{"formula": "Nb₉Te₁₆Se₂", "sg": "Cm", "case": "intermediate pair", "xc": "HSE06", "electronic density of states near the Fermi level (within about 0.4 eV) [states/eV per atom]": 0.345}
{"formula": "LaRh₆Sn₄", "sg": "P-6m2", "case": "Sb_Sn center (9-fold site), 1 out of 12", "xc": "PBEsol", "electronic density of states near the Fermi level (within about 0.4 eV) [states/eV per atom]": 0.475}
{"formula": "Zr2Ta3Ge4", "sg": "P21/c", "case": "Nb substituting for Ta (14-fold site), 1 in 12", "xc": "HSE06", "electronic density of states near the Fermi level (within about 0.4 eV) [states/eV per atom]": 0.302}
{"formula": "SrMgAg", "sg": "Fmmm", "xc": "PBEsol", "electronic density of states near the Fermi level (within about 0.4 eV) [states/eV per atom]": 0.602}
{"formula": "TaNbMo₂S₈", "sg": "Pmm2", "case": "Sᵢ[0] center, 24 atoms per supercell", "xc": "r2SCAN+D3(BJ)", "electronic density of states near the Fermi level (within about 0.4 eV) [states/eV per atom]": 0.176}
{"formula": "Pt3Al", "sg": "P4/mbm", "case": "Nb substituting for Pt (site 3 of 3), 1 in 24", "xc": "HSE12s", "electronic density of states near the Fermi level (within about 0.4 eV) [states/eV per atom]": 0.344}
{"formula": "Y₂Ni₄GeAs₃", "sg": "P-4m2", "case": "Co_As center (5-fold site), 16.7% Co substitution", "xc": "MS-PBEl", "electronic density of states near the Fermi level (within about 0.4 eV) [states/eV per atom]": 0.543, "near-E_F spin polarization [%]": -6.64, "net μ_spin per cell [Bohr magnetons]": 2.711, "highest spin moment of any atom [Bohr magnetons]": 1.935}
{"formula": "Ba₂Au₄In₃Sb", "sg": "C222", "xc": "HSE06", "electronic density of states near the Fermi level (within about 0.4 eV) [states/eV per atom]": 0.455}
{"formula": "Sc₃Si₂", "sg": "P4/mbm", "case": "As_Si center, 1 out of 12", "xc": "r2SCAN+rVV10", "electronic density of states near the Fermi level (within about 0.4 eV) [states/eV per atom]": 0.791}
{"formula": "C15 PuIr₂", "xc": "r2SCAN", "electronic density of states near the Fermi level (within about 0.4 eV) [states/eV per atom]": 1.614, "near-E_F spin polarization [%]": 69.82, "highest spin moment of any atom [Bohr magnetons]": 4.888}
{"formula": "Ti2RhCuAl8", "sg": "P4/mmm", "xc": "r2SCAN+SOC", "electronic density of states near the Fermi level (within about 0.4 eV) [states/eV per atom]": 0.495}
{"formula": "Ti3CN2", "sg": "P21/m", "xc": "SG4", "electronic density of states near the Fermi level (within about 0.4 eV) [states/eV per atom]": 0.357}
{"formula": "Fe5Al8", "sg": "I-43m", "xc": "OFR2", "electronic density of states near the Fermi level (within about 0.4 eV) [states/eV per atom]": 0.441, "near-E_F spin polarization [%]": -45.74, "highest spin moment of any atom [Bohr magnetons]": 1.943}
{"formula": "Rb₂LaOsO₆", "sg": "Fm-3m", "xc": "HSE06", "electronic density of states near the Fermi level (within about 0.4 eV) [states/eV per atom]": 0.385}
{"formula": "TaMo₃Ge₄Si₄", "sg": "Pm", "case": "Ga_Si center (next to 3 Ge, 3 Mo, 2 Si and 1 Ta), 25% Ga substitution", "xc": "r2SCAN+D3(BJ)-ATM", "electronic density of states near the Fermi level (within about 0.4 eV) [states/eV per atom]": 0.363}
{"formula": "Cr₃CN", "sg": "Cmcm", "xc": "r2SCAN", "electronic density of states near the Fermi level (within about 0.4 eV) [states/eV per atom]": 0.845}
{"formula": "Hf₃NbCN₂", "sg": "I4mm", "case": "Si_C center, 1 out of 5", "xc": "SCAN+rVV10", "electronic density of states near the Fermi level (within about 0.4 eV) [states/eV per atom]": 0.425}
{"formula": "Ti₂ZnN", "sg": "P6₃/mmc", "case": "H_N center, 1 out of 8", "xc": "r2SCAN", "electronic density of states near the Fermi level (within about 0.4 eV) [states/eV per atom]": 0.578}
{"formula": "FeRh₄", "sg": "I4/mmm", "case": "Ni_Fe center, 1 out of 5", "xc": "r2SCAN", "remark": "not the ground state", "electronic density of states near the Fermi level (within about 0.4 eV) [states/eV per atom]": 1.144, "near-E_F spin polarization [%]": 1.34, "net μ_spin per cell [Bohr magnetons]": 17.36, "highest spin moment of any atom [Bohr magnetons]": 3.313}
{"formula": "HfTi₃VN₅", "sg": "Cm", "case": "Va_Ti[0] center (site 3 of 3), 30 atoms per supercell", "xc": "HSE06", "remark": "doubtful: the cells may be in different spin or electronic states, so their differences needn't come from the stated change", "electronic density of states near the Fermi level (within about 0.4 eV) [states/eV per atom]": 0.134, "net μ_spin per cell [Bohr magnetons]": 3.119}
{"formula": "Mg₄Zn₃HgF₈", "sg": "R-3m", "xc": "r2SCAN+SOC", "electronic density of states near the Fermi level (within about 0.4 eV) [states/eV per atom]": 0.125}
{"formula": "BaCa2LaAg4", "sg": "R-3m", "xc": "r2SCAN+D3(BJ)-ATM", "electronic density of states near the Fermi level (within about 0.4 eV) [states/eV per atom]": 0.672}
{"formula": "WMoCu₂Al₈", "sg": "P312", "case": "v_Cu[0] center (next to 9 Al and 3 Mo), 36 atoms per supercell", "xc": "LDA", "electronic density of states near the Fermi level (within about 0.4 eV) [states/eV per atom]": 0.580}
{"formula": "Mg₄Ag₃", "sg": "R-3", "xc": "LAK", "remark": "doubtful", "electronic density of states near the Fermi level (within about 0.4 eV) [states/eV per atom]": 0.295}